B19 TiPt [Pmma], +4.5% uniaxial strain along [001], other dimensions held / r2SCAN meta-GGA / lowest optical phonon at the zone centre (negative if imaginary) 63.30 cm⁻¹
1T-S₂V, +2.25% [112̄0]/[0001] shear strain / rVV10 / density of states within about 0.2 eV of the Fermi level 0.571 states/eV per atom / mean Fermi velocity 3.074 10⁵ m/s / spin polarisation near the Fermi level 3.59 % / largest spin moment on one atom 0.566 μB / energy relative to the unstrained cell 0.419 meV/atom / shear stress 0.340 GPa
copper tin lead selenide (Cu₄SnPbSe₆) [Cm, monoclinic] / PET-OMat-S (machine-learned potential) / lowest optical phonon at the zone centre (negative if imaginary) 35.99 cm⁻¹
cesium gold bromide (Cs₃AuBr₂) [I4/mmm, tetragonal] / PET-MAD-S 1.6+D3(BJ) (machine-learned potential) / volume 46.7 Å³ per atom